Computed values

We ran r2SCAN on polar orthorhombic (Pca21) Hf0.5Zr0.5O2 with Gd on 12.5% of the cation sites and Nb on 12.5% of the cation sites (stress-free, one quasi-random Hf12Zr12Gd4Nb4O64 cell) (remark: not checked against measurements) and found that its mean optical permittivity is 4.99.

We ran HSE06 on charge-compensated Gd-doped tetragonal Hf0.25Zr0.75O2 (P42/nmc) with Gd on 12.5% of cation sites and vacancies on 3.12% of O sites (fully relaxed Zr21Hf7Gd4O62 supercell, one special quasi-random structure) (remark: not checked against measurements; the tetragonal cell is distorted, and is tetragonal only on average) and found that its mean optical permittivity is 4.55.

We ran r2SCAN on Ce-doped ZrO2 in the polar Pca2₁ phase, 12.5% of cation sites, with the dopants aggregated on neighbouring sites (no applied stress or strain, modeled with a Zr28Ce4O64 cell) (remark: not checked against measurements) and found that its mean optical permittivity is 5.28.

We ran r2SCAN on charge-compensated Sr-doped tetragonal Hf0.5Zr0.5O2 (P42/nmc) with Sr on 3.12% of cation sites and vacancies on 1.56% of O sites (epitaxial constraint: polar phase (111), biaxial strain -3%, orientation of lowest energy for this phase, 1 SQS, Zr16Hf15SrO63) (remark: not checked against measurements; the tetragonal cell is distorted, and is tetragonal only on average) and found that its mean optical permittivity is 4.71.